* BaCaFeO₆Sr (I4̄m2, no. 119): DFT (r2SCAN) density of states N(E) averaged over approximately EF ± 0.4 eV 0.357 states/eV per atom, spin polarisation in the vicinity of the Fermi level -87.18 %, maximum site-projected spin moment 2.395 Bohr magnetons
* PdRu6Sn4 (P3m1), at 6 GPa: DFT (LDA) density of states N(E) averaged over approximately EF ± 0.4 eV 0.979 states/eV per atom, maximum site-projected spin moment 0.000 Bohr magnetons